DFT results

CdZn2S3 (Cc) by r2SCAN meta-GGA => formation enthalpy -0.91 eV per atom
calcium thioaluminate (P-3m1) by the learned potential PET-MAD, at its own relaxed structure and not DFT's => MLIP-relaxed volume 22.55 Å3/atom, MLFF-predicted E_form after MLFF relaxation -1.523 eV per atom, ΔE_MLIP vs. competing phases (all phases MLIP-relaxed) 115 meV atom⁻¹
Mn3AlAs3 (P42/mnm) by r2SCAN+rVV10 => mean atomic volume 20.9 Å3/atom
KNaTiF6 (P21/c) by r2SCAN meta-GGA => mean atomic volume 15.0 Å3/atom
MoAu5P4 (P-1) by r2SCAN+rVV10 => mean atomic volume 17.4 Å3/atom
Ti3Cr2Mn3C3 (P4/mmm) by DFT (PBEsol) (remark: the magnetic order is undecided) => magnetic moment 0.14 μB per atom
CoSnO4 (Pbcn) by r2SCAN+U => mean atomic volume 10.7 Å3/atom
Ta2NbO8 (Cmm2) by HSE06 hybrid DFT => calculated band-gap energy 0.00 eV
Fe3Co4 (C2/m) by r2SCAN meta-GGA => magnetic moment 2.28 μB per atom
BaTe3 (P-421m) by r2SCAN meta-GGA => crystallographic density D_x 5.96 g cm⁻³, formation energy ΔE_cp relative to the most competing phases 6 meV atom⁻¹, cohesive energy per atom 3.28 eV per atom
HgZnI2 (I-4m2) by HSE06 hybrid DFT => calculated band-gap energy 3.05 eV
AgCuBr2 (P-4m2) by r2SCAN meta-GGA => crystallographic density D_x 5.26 g cm⁻³, formation energy ΔE_cp relative to the most competing phases 45 meV atom⁻¹, cohesive energy per atom 2.73 eV per atom
CuRuO3 (Pmmm) by r2SCAN meta-GGA => mean atomic volume 13.6 Å3/atom
tetragonal LaBiOS2 by vdW-DF3-opt2 => mean atomic volume 22.7 Å3/atom
Mg7Zn2Fe21O39N (P1) by r2SCAN meta-GGA => mean atomic volume 10.7 Å3/atom
Sn3Si (P2221) by r2SCAN meta-GGA => formation enthalpy 0.07 eV per atom